Calculated properties

## Mg4Sc5Rh (P4/mmm), (101) surface, 9.6 Å film
MGGAC results
work function: 3.47 eV

## Br1 Cl1 Li2 (P-4m2, No. 115), neutral Br vacancy, 32-atom cell, from the pure elements
HSE06 results
remark: doubtful: it includes the strain energy of another functional's geometry
formation energy: 4.38 eV